DFT results

1. Magnéli phase V₅O₉: PBE0 theoretical smallest direct band-gap energy Eg,dir 2.35 eV [experiment: band gap = 0.2 eV]